Simulation summary

r2SCAN+SOC predicts that Ta5NbN6 [P-6] has a V/N of 11 Å³/atom.

GGA-PBEsol predicts that monoclinic Ca2AlIn3O8 [Pm] (remark: doubtful: the cell and its end members may not have kept one structure) has a mixing enthalpy with respect to P21/m CaAl2O4 and P21/m CaIn2O4 of 34.28 meV/atom.

GGA-PBEsol gives tetragonal Ti2PtPdCu2Al2 [P-4m2] an incompressibility of 170 GPa.

LDA predicts that cubic TaCr2Mn [F-43m] ((111) plane strained biaxially by +2.4%) has a D(E) averaged from about 0.2 eV below to about 0.2 eV above E_F of 0.724 states/eV per atom and a mean Fermi velocity ⟨v_F⟩ of 2.267 10⁵ m/s.

GGA-PBEsol gives trigonal BaBeSbH [P3m1] (remark: without LO-TO splitting) a top zone-centre optical mode of 1472 1/cm.

r²SCAN predicts that Zr5SiN8 [R-3m] has a max. Γ phonon freq. (computed cell) of 820.3 1/cm.

GGA-PBEsol predicts that Ti2MoNi [P4/mmm] has a D(E) averaged from about 0.2 eV below to about 0.2 eV above E_F of 0.915 states/eV per atom, a mean Fermi velocity ⟨v_F⟩ of 2.944 10⁵ m/s, a G_VRH of 49.34 GPa, a Young's modulus E in the Hill approximation of 135.3 GPa, an elastic stiffness constant C11 of 252.0 GPa and an elastic stiffness constant C12 of 169.0 GPa.

PET-MAD-S 1.6 (machine-learned potential) predicts that tetragonal YTiSb [P4/nmm] (remark: without LO-TO splitting) has a top zone-centre optical mode of 236 1/cm.